| compound | space group | system | functional | remark | result | measured |
|---|---|---|---|---|---|---|
| (100) NiK3O2 surface | P4_2/mnm | t_film = 6.0 Å | DFT (r2SCAN) | - | average nearest-neighbour interatomic distance 2.130 angstrom; slab thickness between the outermost nuclei 4.518 angstrom; min. internuclear distance 1.711 angstrom | - |
| (100) ZnAgAsO4 surface | I-4 | t_film = 7.5 Å | TASK | - | ionization energy 6.6 eV | - |
| GaRuSr4O8 | Cmmm | - | r2SCAN+SOC | not the ground state | largest atomic spin magnetic moment 2.001 μB; maximum absolute local orbital moment 0.022 μB | - |
| FeCo | R-3m | - | r2SCAN-L | - | net magnetization 2.3 Bohr magnetons per atom | FeCo (Pm-3m): saturation moment per atom 2.5 μB (0 K) |
| Al2Ga6N3As5 | P1 | O_N (site 2 of 3), on 1 of 6 sublattice sites | SevenNet-0 (machine-learned potential) | - | energy of substitution -2.6 eV | - |
| ScCuIn | P63/mmc | (11-20) surface, 9.0 Å film | HISS | doubtful: it includes the strain energy of another functional's geometry | E_surf 1.4 J/m² | - |
| TiMo7 | P4/mmm | neutral Mo vacancy (site 4 of 4), 32-atom cell | DFT (r2SCAN) | - | DOS within ~0.4 eV of E_F 0.650 states/eV per atom | - |
| ZnCd2MgO4 | P2/m | V_O× (next to 3 Cd, 1 Mg and 2 Zn), 32-atom simulation cell, with respect to the elemental phases | N12 | doubtful: it includes the strain energy of another functional's geometry | ΔE_f 3.0 eV | - |
| SrPb2BaO4 | Cmmm | - | hybrid DFT (HSE06) | doubtful | hole conductivity effective mass (directional harmonic mean) 0.183 mₑ | - |
| barium cadmium diphosphate | P-1 | Cs_Ba, on 1 of 4 sublattice sites | PBEsol+D3(BJ) | - | total spin magnetic moment of the cell 1 μB; largest atomic spin magnetic moment 0.210 μB | - |
| (010) CdMgS2 surface | Pna2_1 | t_film = 4.1 Å | hybrid DFT (HSE06) | - | E_surf 0.4 J/m² | - |
| β-NaFeO2-type magnesium silicon nitride | - | Hf_Mg, on 1 of 8 sublattice sites | hybrid DFT (HSE06) | - | calculated largest energy gap near the Fermi level 3.740 eV; calculated highest occupied to lowest unoccupied eigenvalue gap 0.778 eV; total spin magnetic moment of the cell 2 μB; largest atomic spin magnetic moment 0.613 μB | undoped MgSiN2 (Pna21): band gap 5.6 eV (X-ray emission and absorption) |